At the DFT-r2SCAN level, Ga2 La6 Ni1 (P6̄2m) shows a d_NN(La–Ni) of 2.86 Å and a d_NN(La–Ga) of 3.28 Å.